First-principles data

According to r²SCAN, an O vacancy (charge +1; the missing O was bonded to 1 In, 1 Ga and 2 Zn; nearest metals Ga at 1.9 Å, Zn at 2.3 Å, In at 2.4 Å, Zn at 2.4 Å and In at 3.6 Å) in amorphous InGaZnO4 (remark: not checked against measurements; a learned potential made the glass; it may ionize in a larger cell; this form is never the stable one in HSE06) has a standard deviation of the full EPR spectrum due to In, Ga and H hyperfine splittings of 97.8 mT, an overall ESR hyperfine broadening from In, Ga and H nuclei (standard deviation σ, single dominant nucleus excluded) of 23.1 mT and a spin-density participation ratio normalised to a cell of about 170 atoms of 0.034.